Calculated properties

Li2TiV2S6 (No. 12) | r²SCAN + spin-orbit coupling | magnetocrystalline anisotropy K: 0.039 MJ/m³ | MCA energy: 0.023 meV per magnetic atom | anisotropy field: 0.40 T | magnetic hardness parameter √(K/(μ₀M_s²)): 0.90 | theoretical maximum energy product: 12 kJ/m³ | net spin magnetization: 0.25 T
Ca2PBr (R-3m) | r²SCAN+rVV10 | electron DOS mass mde: 1.2 m_0 | effective density of states for electrons at T = 300 K: 3.1e+19 cm⁻³ | energy distance from the lowest conduction band to the next: 1.46 eV | mh*: 2.0 m_0 | effective hole mass for density of states calculations: 3.1 m_0 | effective density of states in the valence band at 300 K: 1.3e+20 cm⁻³
Ta2Rh3Zn (No. 164) | DFT (r2SCAN) | lightness (L*): 75 | colour parameter a*: 3 | CIE b*: -2 | metric chroma C*ab: 4
LaYBi (No. 139) | r²SCAN+rVV10 | shortest Y–Bi distance: 3.15 Å | minimum La–La interatomic distance: 3.19 Å
CaY2Au4Al (R-3m) | DFT (r2SCAN) | formation energy per atom: -0.80 eV per atom
Ca2YMg6 (No. 191) | DFT (r2SCAN) | maximum ρλ over the transport axes: 18.3 ×10⁻¹⁶ Ω m²
RbCr(SO4)2 (No. 147) | r²SCAN+U | mean Bader effective charge QB of Rb: 0.92 e | mean Bader effective charge QB of Cr: 2.02 e | mean Bader effective charge QB of S: 4.11 e | mean Bader effective charge QB of O: -1.39 e
K2CuFe(CN)6 (No. 12) | DFT (r2SCAN) | 3p orbital population per K atom (occupied states): 6.0 | mean energy of the filled potassium 3p states measured from the valence band edge: -13.02 eV | 3d orbital population per Cu atom (occupied states): 9.2 | mean energy of the filled copper 3d states measured from the valence band edge: -2.50 eV | 3d orbital population per Fe atom (occupied states): 6.8 | mean energy of the filled iron 3d states measured from the valence band edge: -1.57 eV
Ag2GeSe2S (No. 36) | r²SCAN+rVV10 shifted to the HSE06 gap | long-wavelength refractive index: 2.82 | high-frequency dielectric constant: 7.96 | n at 589 nm: 3.30 | long-wavelength birefringence: 0.099 | birefringence (λ = 589 nm): 0.576 | lowest photon energy with direct absorption coefficient α_dir ≥ 1 μm⁻¹: 1.38 eV
triniobium germanide (No. 82) | DFT (r2SCAN) | R at λ = 450 nm: 53 % | R at λ = 550 nm: 55 % | R at λ = 633 nm: 57 % | R at λ = 650 nm: 58 %
Pt2Ga2O7 (No. 227) | DFT (r2SCAN) | volume per atom: 10.3 Å³/atom
Tl2RuBr6 (No. 12) | r²SCAN+rVV10 | computed band gap Eg: 0.22 eV